crystal  case  theory  remark  result
amorphous HfO2 with 6.7 OH per nm²  reaction O-H* + HfCp(NMe2)3 → O-Hf(C5H5)(NMe2)2* + HNMe2 (HfCp(NMe2)3 = (cyclopentadienyl)tris(dimethylamido)hafnium) at a full inhibitor layer of methanesulfonic acid (bound by MeSO3H + OH* → CH3SO3* + H2O; 4.2 per nm²), less one molecule per cell,, 1.19 nm² cell  optB88-vdW//r²SCAN+rVV10  not checked against measurements; one patch of a glass that a learned potential made; the reference layer relaxed to a lower form  ΔE_rxn (separated reactants → separated products) 0.14 eV
polar orthorhombic (Pca21) ZrO2 with La on 12.5% of the cation sites, Ge on 6.25% of the cation sites and compensating vacancies on 3.12% of the O sites  stress-free, one quasi-random Zr26La4Ge2O62 cell, single domain, axis 1 the long one and 3 along the polarization as counted from fluorite  r²SCAN  not checked against measurements; the polar phase is strongly distorted; a more distorted form of the stress-free polar phase is lower  elastic modulus C44 57 GPa; elastic modulus C55 47 GPa; elastic modulus C66 73 GPa
P2O5-SiO2 glass with an atomic ratio Si:P of 8:1 (model composition Si32P4O74)  reaction Si-O + HCl → Si-Cl + H-O of one molecule with one Si-O bond, at the bond giving the lowest saddle point located  PBE0-D3(BJ) on r²SCAN+rVV10 geometries  barely checked against measurements; the glass is a bond-switching model; probably about 0.2 eV too low, to judge by coupled cluster on molecules  E_a (from the molecule's lowest state next to the bond) 1.00 eV
bare Si(100), with buckled dimers (p(2×2))  surface Si atom (bonded to 3 Si, and to N of the adsorbate; 0.3 Å below the adsorbate-free surface's top heavy atom) beside intact adsorbed SiH3(NMe2), coverage 0.85 per nm²  PBEsol ΔSCF on r²SCAN+rVV10 geometries  its lab check passed, but had no case like this; at best metastable, as a reacted form is lower  BE(Si 2p3/2) relative to E_vac of the surface prior to adsorption (single-line experimental calibration) 105.01 eV; silicon 2p3/2 core-electron binding energy shift (ΔCEBE) from the same level in the substrate 0.67 eV
melt-quenched amorphous InGaZnO4 (quench rate 270 K/ps)  O atom (bonded to 2 In and 1 Ga at 1.80 to 2.14 Å), quenched sample no. 4, free of defects  LAK on r²SCAN geometries  such values missed their lab check; a learned potential made the glass  ¹⁷O quadrupolar coupling constant C_Q 5.15 MHz
one Cr atom on free-standing monolayer 1H-MoSe2 with two Se vacancies, one in each face and as close as they can be  where it lands  r²SCAN+rVV10  -  net atomic charge of Cr from Bader analysis 0.69 e; Hirshfeld moment on Cr 4.20 μ_B; net magnetic moment (spin) 4 μ_B; d_min(Cr–Mo) 2.74 Å
boron-doped Al0.67Sc0.33N, hexagonal BN-like polymorph with planarity enforced, 12.5% cation-site doping  0 GPa, Al26Sc16B6N48 quasirandom supercell, single configuration  r²SCAN+rVV10  -  V per cation 21.80 Å³; c/a axial ratio 1.328
vacancy-compensated Be-doped Hf0.5Zr0.5O2 in the antipolar Pbca structure, 9.38% Be on cation sites, 4.69% V_O on O sites  0 GPa, Zr15Hf14Be3O61 quasirandom supercell, single configuration  r²SCAN+rVV10  -  average Bader charge per Be atom 1.76 e; average Bader charge per Hf atom 2.72 e; average Bader charge per Zr atom 2.69 e; average Bader charge per O atom -1.37 e